DFT results

a-Al2O3 (7.2 F/nm²), surface Al atom (bonded to 4 O and F, and to F of the adsorbate; 1.8 Å below the adsorbate-free surface's top heavy atom) beside intact adsorbed NF3, θ = 0.90 nm⁻²
functional: HSE06 ΔSCF on r2SCAN+rVV10 geometries
remark: its lab check passed, but had no case like this; one small patch, and a learned potential made the glass; the surface is metastable, as it has a lower form; partly dissociated, with a bond stretched by over 18%; its calibration, in a metal, may not carry over; at best metastable, as a reacted form is lower
core-level Al 2p3/2 binding energy (from the vacuum level of the adsorbate-free surface, calibrated to one measured line): 82.08 eV

bare NiAl(110), surface Al atom (bonded to 6 Ni and 2 Al, and to O of the adsorbate; 0.2 Å above the adsorbate-free surface's top heavy atom) beside intact adsorbed Si(OEt)4, coverage 1.08 per nm²
functional: PBEsol ΔSCF on r2SCAN+rVV10 geometries
remark: its lab check passed, but had no case like this; partly dissociated, with a bond stretched by over 18%; its calibration, in a metal, may not carry over
core-level Al 2p3/2 binding energy (from the Fermi level, calibrated to one measured line): 72.89 eV

α-cristobalite SiO2(101) with 2.4 OSiMe3 and 2.4 OH per nm², Al atom (bonded to 3 C, and to O of the surface) of intact adsorbed AlEt3, coverage 0.61 per nm²
functional: HSE06 ΔSCF on r2SCAN+rVV10 geometries
remark: its lab check passed, but had no case like this; one of several forms of this termination; its calibration, in a metal, may not carry over
core-level Al 2p3/2 binding energy (from the vacuum level of the adsorbate-free surface, calibrated to one measured line): 76.82 eV

clean RuAl(110) surface, surface Al atom (bonded to 6 Ru and 4 Al, and to I and Ti of the adsorbate; 0.1 Å below the adsorbate-free surface's top heavy atom; one of 2 alike) beside reacted TiI4 (split into I3Ti (on Al and Ru) and I (on Al and Ru)), θ = 1.00 nm⁻²
functional: RPBE ΔSCF on r2SCAN+rVV10 geometries
remark: its lab check passed, but had no case like this; its calibration, in a metal, may not carry over; other products may be lower
core-level Al 2p3/2 binding energy (from the Fermi level, calibrated to one measured line): 72.08 eV